* α-cristobalite SiO2(101) with 4.9 single silanols per nm², reaction O-H* + Al(iBu)3 → O-Al(iBu)2* + isobutane (first ligand exchange), 1.63 nm² cell: transition-state theory on HSE06-D3(BJ)//r2SCAN+rVV10 with a ωB97M-V cluster correction (remark: r2SCAN+rVV10 missed its lab check on barriers) log10 surface reaction rate constant (s⁻¹, from the adsorbed state, 100 °C) 5.6, log10 surface reaction rate constant (s⁻¹, from the adsorbed state, 200 °C) 7.1, log10 surface reaction rate constant (s⁻¹, from the adsorbed state, 300 °C) 8.1, log10 surface reaction rate constant (s⁻¹, from the adsorbed state, 400 °C) 8.8